Simulation summary

PET-OMat-S (machine-learned potential) predicts that Ni₃CoTe₈ in R3̄, no. 148 has a bulk modulus of 83 GPa.